added Co atom in a-TiO₂, total charge +3, sample mean over the set of cells | PBEsol on r2SCAN geometries (remark: not checked against measurements; a learned potential made the glass; an electronic state is unsure) | E_m for migration 10 Å away from the lowest-energy site: 2.03 eV
added Ba atom in a-InGaZnO₄, total charge +2, sample mean over the set of cells | r2SCAN meta-GGA (remark: not checked against measurements; a learned potential made the glass; a lower path may be missing) | E_m for migration 10 Å away from the lowest-energy site: 4.29 eV
extra Tl atom in organosilicate glass (SiCOH) whose bridges are one-quarter CH₂, total charge +1, sample mean over the set of cells | HSE06 on r2SCAN geometries (remark: not checked against measurements; the glass is a bond-switching model) | E_m for migration 10 Å away from the lowest-energy site: 1.01 eV
added Ru atom in a-AlN, total charge 0, sample mean over the set of cells | PBEsol on r2SCAN geometries (remark: not checked against measurements; a learned potential made the glass; an electronic state is unsure) | E_m for migration 10 Å away from the lowest-energy site: 3.25 eV
interstitial Ca atom in a-SiOₓ (x = 1.5), total charge +1, sample mean over the set of cells | DD-PBE0 on r2SCAN geometries (remark: not checked against measurements; the glass is a bond-switching model; charge or spin leaves the guest in some cells) | E_m for migration 10 Å away from the lowest-energy site: 0.92 eV
added Cu atom in a-ZnSnO₃, total charge +2, sample mean over the set of cells | r2SCAN+rVV10 on r2SCAN geometries (remark: not checked against measurements; a learned potential made the glass) | E_m for migration 10 Å away from the lowest-energy site: 1.72 eV
added Ga atom in a-Si₂N₂O, total charge +1, sample mean over the set of cells | DD-PBE0 on r2SCAN geometries (remark: not checked against measurements; a learned potential made the glass; the guest binds to a flaw of the glass in some cells) | E_m for migration 10 Å away from the lowest-energy site: 3.06 eV
added Co atom in organosilicate glass (SiCOH), methyl-to-silicon ratio 2:3, total charge 0, sample mean over the set of cells | PBEsol on r2SCAN geometries (remark: not checked against measurements; the glass is a bond-switching model; charge or spin leaves the guest in some cells; an electronic state is unsure; a lower path may be missing; a saddle is unconfirmed) | E_m for migration 10 Å away from the lowest-energy site: 1.77 eV
added Sr atom in a-Al₂O₃, total charge +2, sample mean over the set of cells | r2SCAN+rVV10 on r2SCAN geometries (remark: not checked against measurements; a learned potential made the glass; a lower path may be missing) | E_m for migration 10 Å away from the lowest-energy site: 4.12 eV
an extra Na atom in borophosphosilicate glass with three B and two P to 14 Si, charge +1, mean over cells | PBEsol on r2SCAN geometries (remark: not checked against measurements; the glass is a bond-switching model) | E_m for migration 10 Å away from the lowest-energy site: 1.20 eV
interstitial Na impurity in hydrogenated silicon carbonitride dielectric (amorphous SiCN:H, [H] = 39 at.%), total charge 0, sample mean over the set of cells | r2SCAN+rVV10 on r2SCAN geometries (remark: not checked against measurements; the glass is a bond-switching model; charge or spin leaves the guest in some cells) | E_m for migration 10 Å away from the lowest-energy site: 0.87 eV
added Co atom in a-CaMgSi₂O₆, total charge +2, sample mean over the set of cells | PBEsol on r2SCAN geometries (remark: not checked against measurements; a learned potential made the glass) | E_m for migration 10 Å away from the lowest-energy site: 1.99 eV
interstitial Ge impurity in hydrogenated silicon carbonitride dielectric (amorphous SiCN:H, [H] = 39 at.%), total charge 0, sample mean over the set of cells | r2SCAN meta-GGA (remark: not checked against measurements; the glass is a bond-switching model; a lower path may be missing) | E_m for migration 10 Å away from the lowest-energy site: 2.94 eV
an extra Li atom in hydrogenated amorphous silicon nitride (SiN:H) with 20% H, charge +1, mean over cells | HSE06 on r2SCAN geometries (remark: not checked against measurements; the glass is a bond-switching model) | E_m for migration 10 Å away from the lowest-energy site: 1.14 eV
an extra Rb atom in amorphous InGaZnO4, charge +1, mean over cells | HSE06 on r2SCAN geometries (remark: not checked against measurements; a learned potential made the glass; a lower path may be missing) | E_m for migration 10 Å away from the lowest-energy site: 3.69 eV
added K atom in a-Zr₂Al₂O₇, total charge +1, sample mean over the set of cells | r2SCAN meta-GGA (remark: not checked against measurements; a learned potential made the glass; a lower path may be missing) | E_m for migration 10 Å away from the lowest-energy site: 3.76 eV